gas-phase dissociative ionization e⁻ + SrCp → Sr + Cp⁺ + 2 e⁻ by ωB97M-V//ωB97X-D3(BJ) (remark: not checked against measurements) -> 0 K thermochemical limit for the reaction 11.18 eV
α-cristobalite SiO2(101) with 4.9 single silanols per nm², C atom (in C2H8HfInO3; bonded to 3 H and In; one of 2 alike) of the adsorbed product of the step Hf-O-H* + InMe3 → Hf-O-InMe2* + CH4 (earlier: HfCl4 binds at O-H and loses Cl as HCl, then H2O replaces the grafted group's Cl with OH, releasing HCl (three times)), coverage 0.61 per nm² by r2SCAN ΔSCF on r2SCAN+rVV10 geometries (remark: its lab check passed, but had no case like this; the product may have lower forms) -> C 1s BE (vs. E_vac of the adsorbate-free surface, one-point calibration to experiment) 289.41 eV
reaction Ti(NH2)CpCl* → TiCp(NH)Cl* + H* on N/Ti-terminated TiN(100) by r2SCAN+rVV10//rev-vdW-DF2 (remark: the same calculation in rev-vdW-DF2 missed its lab check) -> energy barrier for the surface reaction from the adsorbed initial state 1.06 eV
the aqueous cleavage of the Ge-Si bond of GeH3-SiH3 (a cluster model of SiGe) by HF, 3 further explicit waters, etchant at 1 mol/L, direct path with no adduct by ωB97M-V/SMD//B3LYP-D4 (remark: this method missed its lab check; ωB97M-V's barriers for Ge and SiGe are far above those from measured etch rates) -> Δ‡G at 25 °C (greatest increase from the reactants or any preceding local minimum) 169.6 kJ/mol, common logarithm of the transition-state theory (TST) rate per bond per second in 1 molar etchant at 25 °C -16.9, decimal logarithm of the second-order Eyring rate coefficient per bond in dm³ mol⁻¹ s⁻¹ at 25 °C and infinite dilution -16.9
a-Si3N4 (NH2 areal density = 4.3 nm⁻², NH areal density = 4.3 nm⁻²), etch step (*N)2SiF2 + HF(g) + H2O(g) → (*N)SiF3 + *NH + H2O(g) (HF breaking the Si-N back bond, with H2O as the proton's relay; once the site has reacted with 1 HF), cleavage of the 1.73 Å bond of the Si initially coordinated by F at 1.59 and 1.61 Å and N at 1.73 and 1.75 Å, cell area 1.16 nm² by r2SCAN+rVV10 (remark: its edge-sharing tetrahedra may be unusually reactive; one patch of a glass that a learned potential made; one site of one small amorphous model; the surface is metastable, as it has a lower form) -> ZPE correction to the reaction energy (separated reactants → separated products) 0.13 eV
the gas-phase reaction AlH(CH3)I → AlHI + CH3 by PBE0-D3(BJ) (remark: not checked against measurements) -> molar enthalpy of reaction at 298 K 326.4 kJ/mol, entropy change on reaction at a temperature of 298 K and a pressure of 1 bar 138 J/(mol K)
monoclinic hafnium oxide (space group P2_1/c, No. 14), point defect W_i, charge +1, spin 1/2, about C1 symmetry, nucleus: Hf with 7 O at 2.10 to 2.26 Å and 1 W at 2.84 Å, 2.84 Å from the atom with the most spin by DD-PBE0 on HSE06 geometries -> net unpaired spin inside the atomic Voronoi polyhedron 0.011 electrons
Si(100)-(2×1) with the dangling bond of each dimer atom saturated by H, band of the symmetric C-H stretch of CH3 bonded to O (2 modes per cell) at the reacting site after the step Si-H* + Si(nPr)(OMe)3 → Si-Si(nPr)(OMe)2* + MeOH, 1.2 nm² supercell by r2SCAN+rVV10 (remark: the product may have lower forms) -> intensity-weighted centroid of the harmonic frequencies 2968 cm⁻¹, anharmonicity-corrected wavenumber (Morse model) 2833 cm⁻¹, harmonic vibrational frequency upon H-to-D isotopic substitution 2129 cm⁻¹
HN(CH3)2/TiSi(210) (Si termination, lattice parameters b < c < a) by rev-vdW-DF2 -> minimum bond length from adsorbed-species nitrogen to surface titanium 2.29 Å, C–N bond length in the adsorbate 1.48 Å
amorphous In-Ga-Zn oxide (In:Ga:Zn = 1:3:2), O atom (bonded to 2 In and 1 Ga at 1.84 to 2.16 Å), defect-free, quenched sample 3 by LAK on r2SCAN geometries (remark: such values missed their lab check; a learned potential made the glass) -> ¹⁷O quadrupole coupling constant (C_Q) 5.10 MHz
La4C2Br5 (space group Immm, No. 71), r2SCAN-relaxed structure, a < b < c by LAK + Boltzmann transport with a constant mean free path (remark: the same calculation in r2SCAN missed its lab check; without dispersion, so weakly bound layers or chains may lie too far apart; a component's sign depends on the scattering that is assumed; may not be converged; so anisotropic that a polycrystal's value can lie far from the mean; numerically unsure, as it hardly conducts in one direction) -> ordinary Hall coefficient R_0 at 295 K in a weak field parallel to a (negative for electron-like carriers) -9.48 ×10⁻¹⁰ m³/C, initial slope dρ_H/dB of the ordinary Hall resistivity for B ∥ b at 295 K (negative if electron-like) -20.3 ×10⁻¹⁰ m³/C, 295 K low-field ordinary Hall coefficient (B along c, electrons negative, holes positive) -14.0 ×10⁻¹⁰ m³/C, 295 K ordinary Hall coeff. (low field, avg. over directions, − for electrons, + for holes) -14.6 ×10⁻¹⁰ m³/C
SiH4* + Cl* → SiH3* + HCl* on Si-terminated tetragonal WSi2(112) by harmonic transition-state theory on optB88-vdW//rev-vdW-DF2 (remark: the same calculation in rev-vdW-DF2 missed its lab check on barriers) -> log10 of the forward rate constant in s⁻¹ at 200 °C, per site at unit coverages -4.6, log10 of the forward rate constant in s⁻¹ at 300 °C, per site at unit coverages -1.8, log10 of the forward rate constant in s⁻¹ at 400 °C, per site at unit coverages 0.1, log10 k_b (s⁻¹ per site, unit coverages) at 300 °C 4.6